Simulation summary

[DFT-r2SCAN] Ba3Cu2Fe2O5Se2 [Fmmm], Mg substituting for Cu, 1 in 4 (remark: not the ground state): DOS within ~0.4 eV of EF = 0.175 states/eV per atom, DOS spin polarization near EF = -77.50 %, M_tot per cell = 18.87 Bohr magnetons, maximum atom-resolved spin moment = 3.784 Bohr magnetons
[BEEF-vdW] cubic CrPt6Cu [Fm-3m, no. 225], neutral Cu-site vacancy (V(Cu)), 32 atoms per supercell: DOS within ~0.4 eV of EF = 1.174 states/eV per atom, DOS spin polarization near EF = 16.86 %, maximum atom-resolved spin moment = 2.881 Bohr magnetons
[AM05] trigonal Rh2Cu [P-3m1, no. 164], Zn at the Cu position (Zn(Cu)), 1 out of 9: DOS within ~0.4 eV of EF = 1.199 states/eV per atom
[r2SCAN+SOC] monoclinic Ba2GaTe4 [P21/m, no. 11], P at the Te position (P(Te)) (site 2 of 3), 1 out of 16 (remark: doubtful: the k-mesh, or the interpolation on it, may be too coarse): DOS within ~0.4 eV of EF = 0.354 states/eV per atom
[DFT-r2SCAN] In2PAs [P4/mmm], Se substituting for As, 1 in 8: DOS within ~0.4 eV of EF = 0.444 states/eV per atom
[DFT-PBEsol] orthorhombic Pd5Au2Cu [Pbam, no. 55], neutral antisite Pd on the Cu sublattice (Pd(Cu)), 32 atoms per supercell: DOS within ~0.4 eV of EF = 1.159 states/eV per atom
[DFT-PBEsol] cubic RuZn6 [Fm-3m, no. 225]: DOS within ~0.4 eV of EF = 0.345 states/eV per atom, modulus of rigidity (Hill average) = 56.42 GPa, Hill-averaged Young's modulus = 146.8 GPa, elastic stiffness coefficient c11 = 165.4 GPa, elastic stiffness coefficient c12 = 101.5 GPa, elastic stiffness coefficient c44 = 82.50 GPa
[DFT-r2SCAN] rhombohedral NiTeO2 [R-3m, no. 166]: DOS within ~0.4 eV of EF = 0.276 states/eV per atom, maximum atom-resolved spin moment = 1.620 Bohr magnetons
[DFT-PBEsol] hexagonal Ti4InSnC2 [P-6m2, no. 187], Al at the In position (Al(In)), 1 out of 4: DOS within ~0.4 eV of EF = 0.415 states/eV per atom
[DFT-r2SCAN] PtCoO2 [R-3m], Ca substituting for Pt, 14.3% Ca: DOS within ~0.4 eV of EF = 0.122 states/eV per atom
[DFT-HSE06] rhombohedral Sc4PdCu2Ga [R-3m, no. 166], neutral Cu-site vacancy (V(Cu)), 32 atoms per supercell: DOS within ~0.4 eV of EF = 0.540 states/eV per atom
[DFT-PBEsol] tetragonal TaWMo5 [I4mm, no. 107], Ti at the Mo position (Ti(Mo)) (site 1 of 5), 1 out of 25: DOS within ~0.4 eV of EF = 0.521 states/eV per atom